Calculated properties

crystal	case	theory	remark	band center of the minority-spin Re d impurity band in the conduction band relative to E<sub>VBM</sub> [eV]	lower edge of the minority-spin Re d resonance in the conduction band relative to the valence band maximum [eV]	top of the minority-spin Re d level in the conduction band above the valence band edge [eV]	filling of the minority-spin CB level with Re d character [%]	Re character of the minority-spin Re d resonance in the conduction band [%]
ZnO (P63mc) with Re on 2.78% of the Zn sites (1.2×10²¹ cm⁻³)	periodic array of neutral dopants, at the undoped r2SCAN lattice, site symmetry 1, no spin-orbit coupling	TASK on r2SCAN geometries	not checked against measurements; another form is close in energy, and other methods may prefer it	4.25	3.51	5.40	0.0	59